With r2SCAN+U, we obtain for monoclinic AgCoTeO₆ (Cc) an average electron effective mass of 2.50 m0.